{"formula": "(11-20) PdHfO₃ surface", "sg": "R-3", "case": "slab thickness = 5.5 Å", "xc": "PET-OMat-S (machine-learned potential)", "remark": "doubtful: the cells may differ in a second way, such as a distortion that only some of them made, so their differences needn't come from the stated change", "E_surf [J/m^2]": 0.43}
{"formula": "Si₃Ge₂Sn", "sg": "P3m1", "xc": "DFT-PBEsol", "average DOS within approximately ±0.2 eV of the Fermi level [states/eV per atom]": 0.095, "polycrystalline shear modulus in the Voigt-Reuss-Hill approximation [GPa]": 41.84, "VRH Young's modulus [GPa]": 105.1, "stiffness matrix element C11 [GPa]": 129.2, "stiffness matrix element C12 [GPa]": 46.10, "stiffness matrix element C13 [GPa]": 36.88}